First-principles data

[full matrix elements in PBEsol, on HSE06's bands] rock-salt BaO in Fm-3m: hole mobility μh (full matrix elements) = 11 cm² V⁻¹ s⁻¹
[full matrix elements in PBEsol, on HSE06's bands] monoclinic dimagnesium tricarbide in C2/m: hole mobility μh (full matrix elements) = 29 cm² V⁻¹ s⁻¹
[full matrix elements in PBEsol, on HSE06's bands] rhombohedral Rb3Ag3P2 in R-3m: hole mobility μh (full matrix elements) = 8 cm² V⁻¹ s⁻¹